Simulation summary

- hydroxylated monoclinic HfO2(001), with 7.6 bridging OH per nm², surface Hf atom (bonded to 6 O, and to O of the adsorbate; 1.1 Å below the adsorbate-free surface's top heavy atom) beside intact adsorbed HCOOH, coverage 0.95 per nm²: HSE06 ΔSCF on r2SCAN+rVV10 geometries (remark: its lab check passed, but had no case like this; at best metastable, as a reacted form is lower; less sure for a transition metal in a compound) core-level Hf 4f7/2 binding-energy shift (relative to the substrate's own line) 0.11 eV